[r²SCAN] amorphous InGaZnO4 of low density (5.24 g/cm³), O atom (bonded to 4 In at 2.14 to 2.31 Å), defect-free, quenched sample 6 (remark: such values missed their lab check; a learned potential made the glass): C_Q (e²qQ/h) of ¹⁷O = 3.09 MHz, electric field gradient asymmetry parameter = 0.38
[CCSD(T)//PBE0-D3(BJ)] gas-phase reaction HfCp2Me2 + H2O → HfCp2Me(OH) + CH4 (remark: not checked against measurements; the barrier from the reactants' complex may be much higher): one-step barrier height in enthalpy at 298 K with respect to the free reactants = 35.5 kJ mol⁻¹